First-principles data

Crystal	Functional	Computed gap in the Hubbard-I limit, where it is zero or a 4f level sets it [eV]
perovskite-type EuRh3B	PBEsol with Hubbard-I f levels	0.00